Within PET-OMat-S (machine-learned potential), WZrSi$_2$ (tungsten zirconium silicide) in P2$_1$/m is found to have a volume per atom of 16 Å³ per atom.
intermetallic Zn$_3$Al in C2/m (+2% biaxial strain in the (010) plane, other dimensions held) was studied in HISS, where its lowest Γ-point phonon frequency excluding acoustic modes (imaginary reported as negative) equals 72.99 cm⁻¹.
Within PET-OMat-S (machine-learned potential), CaV$_2$O$_4$ (calcium vanadium oxide) in Fd$\bar{3}$m is found to have a lowest Γ-point phonon frequency excluding acoustic modes (imaginary reported as negative) of -83.33 cm⁻¹.
Al$_4$BiAsSb$_2$ in R3m was studied in HSE06 hybrid DFT, where its computed direct band gap equals 0.631 eV and its harmonic mean of the directional hole effective masses equals 0.163 m₀.
Within r2SCAN meta-GGA, AgAsO$_3$ in C2/m is found to have a computed E$_g$ of 0.8 eV.
Within r2SCAN+SOC, Mg$_2$TaN$_3$ (magnesium tantalum nitride) in C2/m (remark: doubtful: it includes the strain energy of another functional's geometry) is found to have a heat of formation of -1.3 eV atom⁻¹.
Within vdW-DF-cx, OsOI$_2$ in Immm is found to have a volume per atom of 24 Å³ per atom.
cristobalite-like boron phosphate was studied in DFT (PBEsol), where its computed E$_g$ equals 7.3 eV.